{"formula": "Li2Cu2(SO4)3", "sg": "C2/c", "xc": "r2SCAN+U", "nearest neighbours (S–O) [Å]": 1.45, "nearest neighbours (Cu–O) [Å]": 1.95, "nearest neighbours (Li–O) [Å]": 2.00}
{"formula": "Na2YbGeO4", "sg": "I-42m", "xc": "hybrid DFT (HSE06)", "theoretical band gap [eV]": 1.02}
{"formula": "C13H15N3O3", "sg": "Cc", "xc": "hybrid DFT (HSE06)", "theoretical band gap [eV]": 4.28}
{"formula": "Pb2O3", "sg": "Pmn21", "xc": "r2SCAN shifted to the HSE06 gap", "refractive index at 589 nm (along a)": 3.78, "refractive index at 589 nm (along b)": 2.86, "refractive index at 589 nm (along c)": 3.00}
{"formula": "Zn2Te3O7(TeO3)", "sg": "Pnma", "xc": "DFT (r2SCAN)", "electrons per atom (filled shells, Zn 3d)": 9.9, "band centre from the valence band top (filled shells, Zn 3d) [eV]": -4.48, "electrons per atom (filled shells, Te 5s)": 1.4, "band centre from the valence band top (filled shells, Te 5s) [eV]": -8.20, "electrons per atom (filled shells, Te 5p)": 1.9, "band centre from the valence band top (filled shells, Te 5p) [eV]": -4.45}
{"formula": "Bi3O2(PO4)2", "sg": "P-1", "xc": "DFT (r2SCAN)", "nearest neighbours (P–O) [Å]": 1.53, "nearest neighbours (Bi–O) [Å]": 2.15}
{"formula": "RbPH", "sg": "P1", "xc": "r2SCAN+rVV10", "energy above hull [meV/atom]": 23, "cohesive energy [eV/atom]": 2.64, "density [g/cm³]": 2.34}
{"formula": "Ca2NiPtP2", "sg": "Pmc21", "xc": "DFT (r2SCAN)", "states at the Fermi level [per eV per atom]": 0.10}
{"formula": "RbVOF3", "sg": "Pbam", "xc": "hybrid DFT (HSE06)", "theoretical band gap [eV]": 4.38}
{"formula": "Y4SiAsTe2", "sg": "P2/m", "xc": "r2SCAN+rVV10", "elastic constant (C44) [GPa]": 59.2, "elastic constant (C55) [GPa]": 59.1, "elastic constant (C66) [GPa]": 48.4, "elastic constant (C15) [GPa]": -19.4, "elastic constant (C25) [GPa]": 19.2, "elastic constant (C35) [GPa]": -0.2}
{"formula": "Cs2ReH9", "sg": "P-62m", "xc": "DFT (r2SCAN)", "theoretical band gap [eV]": 5.26}
{"formula": "InZr2S4", "sg": "P2/m", "xc": "r2SCAN+rVV10", "resistivity times mean free path along worst axis [×10⁻¹⁶ Ω m²]": 110}
{"formula": "Np2H2Br3Cl", "sg": "P3m1", "xc": "r2SCAN+rVV10 shifted to the HSE06 gap", "onset of direct absorption at 1 per μm [eV]": 2.96, "theoretical onset above band gap [eV]": 0.00, "onset of direct absorption at 10 per μm [eV]": 3.03, "direct absorption at 589 nm [per μm]": 0.00, "efficiency of an ideal solar cell 0.5 μm thick by direct absorption [%]": 4.9}
{"formula": "Ba2Fe(BO3)2", "sg": "P-1", "xc": "r2SCAN+U", "volume [Å³ per atom]": 12.8}
{"formula": "CuNpF6", "sg": "P-1", "xc": "r2SCAN+U", "field gradient Vzz (Cu) [×10²¹ V/m²]": -24.0, "field gradient's asymmetry (Cu)": 0.03, "quadrupole coupling size (Cu) [MHz]": 127, "highest NQR line (Cu) [MHz]": 63.7}
{"formula": "Sc2ZrPd4Si4", "sg": "Immm", "xc": "DFT (r2SCAN)", "formation energy [eV per atom]": -0.95}
{"formula": "MnAuGa", "sg": "P-6m2", "xc": "DFT (r2SCAN)", "plasma frequency [eV]": 4.55, "rms Fermi velocity [×10⁵ m/s]": 6.07, "resistivity times mean free path [×10⁻¹⁶ Ω m²]": 16.0, "lowest plasma frequency [eV]": 3.96, "highest plasma frequency [eV]": 4.82, "resistivity times mean free path along best axis [×10⁻¹⁶ Ω m²]": 15.4}
{"formula": "YMnAl4", "sg": "Pmma", "xc": "DFT (r2SCAN)", "elastic constant (C11) [GPa]": 154, "elastic constant (C12) [GPa]": 65.1, "elastic constant (C13) [GPa]": 44.8, "elastic constant (C22) [GPa]": 163, "elastic constant (C23) [GPa]": 47.4, "elastic constant (C33) [GPa]": 172}
{"formula": "C13H7Cl2N2O2", "sg": "P-1", "xc": "r2SCAN+rVV10", "electron density of states mass [m_e]": 11, "effective density of conduction states at 300 K [per cm³]": 8.6e+20, "distance to the next conduction band of its spin [eV]": 1.54, "hole mass [m_e]": 26, "hole density of states mass [m_e]": 13, "effective density of valence states at 300 K [per cm³]": 1.1e+21}
{"formula": "Ba4Ga2Te2S5", "sg": "P4/mbm", "xc": "r2SCAN+rVV10", "nearest neighbours (Ga–S) [Å]": 2.26, "nearest neighbours (Ga–Te) [Å]": 2.66, "nearest neighbours (Ba–S) [Å]": 3.10}
{"formula": "Mg3CrBr8", "sg": "C2/m", "xc": "r2SCAN+U+rVV10", "mean Bader basin volume (Mg) [Å³]": 5.9, "mean Bader basin volume (Cr) [Å³]": 12.2, "mean Bader basin volume (Br) [Å³]": 35.9}
{"formula": "LaRhSi2", "sg": "Pnma", "xc": "DFT (r2SCAN)", "field gradient Vzz (La) [×10²¹ V/m²]": 1.79, "field gradient's asymmetry (La)": 0.26, "quadrupole coupling size (La) [MHz]": 8.93, "highest NQR line (La) [MHz]": 1.90, "field gradient Vzz (Rh) [×10²¹ V/m²]": -3.76, "field gradient's asymmetry (Rh)": 0.69}
{"formula": "Ti6C2O3N", "sg": "C2/m", "xc": "DFT (r2SCAN)", "electrons per atom (filled shells, N 2p)": 4.2, "band centre from the Fermi level (filled shells, N 2p) [eV]": -5.76}
{"formula": "PbIn2I2Cl2", "sg": "C2/m", "xc": "r2SCAN + SOC", "valence spin splitting [meV]": 0.00, "valence spin splitting coefficient α [eV Å]": 0.00, "conduction spin splitting [meV]": 0.00, "conduction spin splitting coefficient α [eV Å]": 0.00}